{"formula": "Ba5NbN4F2", "sg": "Amm2", "xc": "r2SCAN", "energy above hull [meV/atom]": 63, "cohesive energy [eV/atom]": 4.89}
{"formula": "Au2TiAl", "sg": "P4/mmm", "xc": "r2SCAN", "field gradient Vzz (Au) [×10²¹ V/m²]": -2.48, "field gradient's asymmetry (Au)": 0.00, "quadrupole coupling size (Au) [MHz]": 32.8, "highest NQR line (Au) [MHz]": 16.4}
{"formula": "Y3AuGa12", "sg": "P4/mmm", "xc": "r2SCAN", "field gradient Vzz (Au) [×10²¹ V/m²]": 4.69, "field gradient's asymmetry (Au)": 0.00, "quadrupole coupling size (Au) [MHz]": 62.1, "highest NQR line (Au) [MHz]": 31.0}
{"formula": "Zr4FePt", "sg": "I422", "xc": "r²SCAN+SOC", "magnetic anisotropy constant [MJ/m³]": 0.43, "magnetic anisotropy energy [meV per magnetic atom]": 0.32}